First-principles data

LuRhH6 [R-3m] by PBEsol -> ΔEf -0.41 eV/atom
M'-YTaO4 [No. 13] by PBEsol (remark: without LO-TO splitting) -> highest phonon wavenumber at q = 0 (without LO–TO splitting) 801 cm^-1; vs expt.: highest zone-centre phonon 818 cm⁻¹ (M' (modified monoclinic), powder, Raman-active modes only, Raman spectroscopy)
Y3Fe2Zn [No. 123] by MACE-MPA-0 (machine-learned potential) (remark: doubtful: it relaxed to a cell whose proportions differ from the given one's by over 8%) -> lowest q = 0 optical phonon frequency ν_opt (minus sign if imaginary) 61.71 cm^-1
Sn2GeSi [I-42d] by PBEsol -> ΔEf 0.08 eV/atom